First-principles data

With RPBE//rev-vdW-DF2, we obtain for *CH₃CH → *CH₃ + *CH on the Si-terminated (111) facet of C54-TiSi₂ a forward activation barrier from the adsorbed reactant of 1.78 eV.

Calculations on the reaction AlCpCl2* → AlCpCl* + Cl* on Al/Rh-terminated RhAl(110) with r²SCAN+rVV10//rev-vdW-DF2 (remark: the same calculation in rev-vdW-DF2 missed its lab check) yield a forward activation barrier from the adsorbed reactant of 0.22 eV and an E_TS − E(gas-phase reactant) of -2.77 eV.

Calculations on the reaction Ru(EtCp)(dmpd)* → Ru(dmpd)* + (EtCp)* on Ru(0001) precovered with 7.5 O per nm² (1.59 nm² cell, dmpd: 2,4-dimethylpentadienyl) with rev-vdW-DF2 (remark: this method missed its lab check on clean surfaces' barriers; DFT didn't follow the whole path) yield a forward activation barrier from the adsorbed reactant of 1.53 eV.

Calculations on NH₂NH(a) → NH₂N(a) + H(a) on HfN(100)-Hf/N with optB88-vdW//rev-vdW-DF2 (remark: the same calculation in rev-vdW-DF2 missed its lab check; the program warned about an electronic state) yield a forward activation barrier from the adsorbed reactant of 1.80 eV.

Calculations on the dissociation of Rh(acac)2* into Rh(acac)* and acac* on the Rh(211) surface (acac: acetylacetonate) with RPBE//rev-vdW-DF2 yield a forward activation barrier from the adsorbed reactant of 0.48 eV.

Calculations on MoO(OH)Cl₂(a) → MoOCl₂(a) + OH(a) at the Si-terminated MoSi₂(112) surface, tetragonal polymorph with r²SCAN+rVV10//rev-vdW-DF2 (remark: the same calculation in rev-vdW-DF2 missed its lab check) yield a forward activation barrier from the adsorbed reactant of 0.10 eV.

With rev-vdW-DF2, we obtain for dissociation of adsorbed SiICH₃ into SiCH₃* and I* on Si-terminated NbSi₂(101̄2) (remark: this method missed its lab check) a forward activation barrier from the adsorbed reactant of 0.02 eV.

With r²SCAN+rVV10//rev-vdW-DF2, we obtain for the reaction Ni(iPr-amd)2* → Ni(CH3CH(CH2)NC(CH3)NCH(CH3)CH3)(iPr-amd)* + H* on Al/Ni-terminated NiAl(110) precovered with 7.3 CH3 per nm² (1.64 nm² cell, iPr-amd: N,N'-diisopropylacetamidinate) (remark: the same calculation in rev-vdW-DF2 missed its lab check on clean surfaces' barriers) a forward activation barrier from the adsorbed reactant of 1.81 eV and an E_TS − E(gas-phase reactant) of 0.58 eV.

With RPBE//rev-vdW-DF2, we obtain for the reaction Al(N(CH3)2)(CH3)* → Al(CH3)* + N(CH3)2* on Mo(110) a forward activation barrier from the adsorbed reactant of 0.29 eV.

With RPBE//rev-vdW-DF2, we obtain for the surface reaction Ta(NH)Br₂(a) → Ta(NH)Br(a) + Br(a) on the N termination of ε-TaN(101̄1) (remark: the saddle is mainly another motion than the bond's breaking) a forward activation barrier from the adsorbed reactant of 0.61 eV.

Calculations on cyclo[C(CH₂CH₃)(SiH)CHCHCHCH]* → cyclo[C(CH₂CH₃)(Si)CHCHCHCH]* + H* on Si-terminated IrSi(011) (b < a < c) with RPBE//rev-vdW-DF2 yield a forward activation barrier from the adsorbed reactant of 0.10 eV.

Calculations on dissociation of adsorbed Ta(C₂H₅)I₄ into Ta(C₂H₄)I₄* and H* on Al-terminated Al₃Ta(110) with RPBE//rev-vdW-DF2 yield a forward activation barrier from the adsorbed reactant of 1.49 eV.